Computed values

We ran transition-state theory on rev-vdW-DF2//r²SCAN+rVV10 on the reaction O-[C3H9Si]* + AlH3(NMe3) → O-AlH2(NMe3)* + [C3H9Si]H (AlH3(NMe3) = trihydrido(trimethylamine)aluminium) at a full inhibitor layer of (dimethylamino)trimethylsilane (bound by SiMe3(NMe2) + H* → SiC3H9* + C2H7N; 0.7 per nm²) on SiOCH, modeled as methylated amorphous SiO2 with 2.8 Si-CH3 and 1.4 OH per nm² (surface cell area 1.45 nm², p = 10 Pa) (remark: not checked against measurements; an unconfirmed saddle; one patch of a glass that a learned potential made; the slab may have a lower form; with estimated vibrations) and found that its common logarithm of the net per-site reaction rate in s⁻¹ at 150 °C, competition from other reactions ignored is -7.8, its common logarithm of the net per-site reaction rate in s⁻¹ at 250 °C, competition from other reactions ignored is -6.7 and its common logarithm of the net per-site reaction rate in s⁻¹ at 350 °C, competition from other reactions ignored is -5.9.
When the reaction N-H* + RuO4 → N-RuO3(OH)* (with one of the surface's N pulled off it and onto the Ru in the product's settled form) on aminated monoclinic HfO2(001), with 3.8 bridging NH2 and 3.8 bridging OH per nm² (1.06 nm² cell, gas at 10 Pa) is calculated with transition-state theory on r²SCAN+rVV10 (remark: this method missed its lab check on sticking probabilities; includes a rearrangement of the surface; the product can fall back, so it assumes a further step that takes 1 s; the slab has a lower form), the common logarithm of the net per-site reaction rate in s⁻¹ at 150 °C, competition from other reactions ignored is -5.5, the common logarithm of the net per-site reaction rate in s⁻¹ at 250 °C, competition from other reactions ignored is -4.3, the common logarithm of the net per-site reaction rate in s⁻¹ at 350 °C, competition from other reactions ignored is -3.9 and the common logarithm of the net per-site reaction rate in s⁻¹ at 450 °C, competition from other reactions ignored is -4.8.
When the reaction Y(MeCp)3 → Y(MeCp)2* + MeCp* (Y(MeCp)3 = tris(methylcyclopentadienyl)yttrium) at a full inhibitor layer of butanethiol (bound by BuSH → C4H9S* + ½ H2; 5.6 per nm²) on bare (100) face of TiN (slab cell with a surface area of 1.78 nm²) is calculated with rev-vdW-DF2//r²SCAN+rVV10 (remark: not checked against measurements; a structure isn't fully relaxed; a surface atom is drawn up, over an unknown barrier; from a constrained structure, not a true saddle; its electronic state is in doubt; the reference layer relaxed to a lower form), the transition-state energy referenced to the reactants at infinite separation is 7.92 eV, the activation barrier relative to the adsorbed state is 8.41 eV and the ΔE‡ shift of the TS level by the inhibitor (inhibited − uninhibited, best site on each) is 8.29 eV.